Simulation summary

Calculations on a (110)-oriented AuBa2P surface (space group Fm-3m) (slab thickness = 11.0 Å) with LDA (remark: doubtful: it includes the strain energy of another functional's geometry) yield an E_surf of 0.62 J/m². With r2SCAN, we obtain for the (11-20) surface of AuAg (space group P-6m2) (7.1 Å film) an E_surf of 1.07 J/m². With r2SCAN, we obtain for the (110) surface of La5NS4 (space group I4/mmm) (5.7 Å film) an E_surf of 0.60 J/m². Calculations on the (110) surface of TiCoNiGa (space group F-43m) (4.1 Å film) with r2SCAN (remark: doubtful: it includes the strain energy of another functional's geometry) yield an E_surf of 2.08 J/m². Calculations on a (110)-oriented MnP-type PtGe surface (slab thickness = 7.8 Å) with PBEsol yield an E_surf of 1.42 J/m². With PET-OMat-S (machine-learned potential), we obtain for a (100)-oriented Ag2Ca4Sr surface (space group P2_1/m) (slab thickness = 7.7 Å) an E_surf of 0.48 J/m². With PBEsol, we obtain for a (010)-oriented AuBaSbSe3 surface (space group P2_1/m) (slab thickness = 4.1 Å) an E_surf of 0.32 J/m². With HSE06, we obtain for a (101)-oriented Mo4VSi3 surface (space group I4/mcm) (slab thickness = 10.7 Å) (remark: doubtful: it includes the strain energy of another functional's geometry) an E_surf of 2.65 J/m². Calculations on the (010) surface of Mn2Rh3Si (space group Cmmm) (12.6 Å film) with PBEsol yield an E_surf of 1.94 J/m². Calculations on the (10-10) surface of Li2BaMg2Si2 (space group R-3m) (6.5 Å film) with LDA (remark: doubtful: it includes the strain energy of another functional's geometry) yield an E_surf of 1.05 J/m². Calculations on the (001) surface of HfCoSi (space group Pnma) (10.5 Å film) with SevenNet-0 (machine-learned potential) yield an E_surf of 2.29 J/m². With PBEsol, we obtain for a (11-20)-oriented Hf2AsP surface (space group P6_3/mmc) (slab thickness = 3.7 Å) an E_surf of 1.48 J/m². With EAM (force field), we obtain for a (110)-oriented Ni2Ta3 surface (space group I4/mmm) (slab thickness = 8.9 Å) an E_surf of 1.94 J/m². Calculations on a (100)-oriented MgSO4 surface (space group I-4) (slab thickness = 13.1 Å) with PBEsol yield an E_surf of 0.42 J/m². Calculations on a (010)-oriented Cd5S2Se2Te surface (space group Cm) (slab thickness = 8.6 Å) with r2SCAN+SOC (remark: doubtful: it includes the strain energy of another functional's geometry) yield an E_surf of 0.35 J/m². Calculations on a (11-20)-oriented Ga4PdRh2Y surface (space group R-3m) (slab thickness = 6.3 Å) with PET-MAD-S 1.6 (machine-learned potential) yield an E_surf of 1.44 J/m². With PET-MAD-S 1.6 (machine-learned potential), we obtain for the (010) surface of Si5CGe4 (space group Cm) (3.7 Å film) an E_surf of 1.05 J/m². Calculations on a (100)-oriented HgAg2SI2 surface (space group Cmc2_1) (slab thickness = 20.3 Å) with vdW-DF3-opt2 (remark: doubtful: it includes the strain energy of another functional's geometry) yield an E_surf of 0.24 J/m². With PBEsol, we obtain for the (001) surface of ScFe4Si2 (space group P42/mnm) (9.3 Å film) an E_surf of 2.82 J/m². With r2SCAN, we obtain for a (001)-oriented WTi3 surface (space group Cmcm) (slab thickness = 8.8 Å) an E_surf of 2.10 J/m². With HSE06, we obtain for the (100) surface of CoPdNi2 (space group I-4m2) (7.1 Å film) (remark: doubtful: it includes the strain energy of another functional's geometry) an E_surf of 1.32 J/m². With PBEsol, we obtain for the (110) surface of Y3Au4Ga2 (space group C2/m) (8.2 Å film) an E_surf of 1.45 J/m². With HSE06, we obtain for a (11-20)-oriented AlGaP2 surface (space group R-3m) (slab thickness = 5.8 Å) an E_surf of 1.03 J/m². Calculations on the (110) surface of MnRuCoSn (space group F-43m) (6.4 Å film) with PBEsol yield an E_surf of 1.93 J/m². Calculations on a (101)-oriented GaRuSr surface (space group P4/nmm) (slab thickness = 15.1 Å) with optB88-vdW (remark: doubtful: it includes the strain energy of another functional's geometry) yield an E_surf of 1.08 J/m². With vdW-DF, we obtain for a (11-20)-oriented NiF3 surface (space group R-3) (slab thickness = 7.2 Å) (remark: doubtful: it includes the strain energy of another functional's geometry) an E_surf of 0.81 J/m². Calculations on a (11-20)-oriented InZnMg surface (space group P-6m2) (slab thickness = 6.9 Å) with PET-OMat-S (machine-learned potential) yield an E_surf of 0.52 J/m². Calculations on a (001)-oriented GaZn8Ag2 surface (space group C2/m) (slab thickness = 6.3 Å) with r2SCAN yield an E_surf of 0.99 J/m². With HISS, we obtain for a (100)-oriented AlPtLaSi2 surface (space group I4mm) (slab thickness = 8.7 Å) (remark: doubtful: it includes the strain energy of another functional's geometry) an E_surf of 1.14 J/m². With HISS, we obtain for the (100) surface of Y2ScGe2 (space group P4/mbm) (7.3 Å film) (remark: doubtful: it includes the strain energy of another functional's geometry) an E_surf of 1.62 J/m². Calculations on a (010)-oriented AgPd5 surface (space group Cmmm) (slab thickness = 17.6 Å) with rev-vdW-DF2 (remark: doubtful: it includes the strain energy of another functional's geometry) yield an E_surf of 1.90 J/m². Calculations on the (111) surface of Hf3Si (space group Pm-3m) (9.7 Å film) with HSE06 (remark: doubtful: it includes the strain energy of another functional's geometry) yield an E_surf of 1.72 J/m².